Calculated properties

| compound | symmetry | case | theory | remark | result |
|---|---|---|---|---|---|
| TiAgGa | Amm2 | on the lattice of ScAgGa | WC | - | N(E) within ~0.4 eV of EF 0.917 states/eV per atom |
| ZrTiSi | No. 139 | biaxial ε∥ = +2.4%, (001) plane | r²SCAN | without LO-TO splitting | highest optical phonon frequency at Γ 336 cm⁻¹ |
| Mo3S3Se2Te | No. 156 | - | PET-OMAD-S+D3(BJ) (machine-learned potential) | - | bulk modulus B0 76 GPa |
| La2AgIn3 | No. 156 | pressure: 6 GPa | HSE | - | N(E) within ~0.2 eV of EF 0.134 states/eV per atom |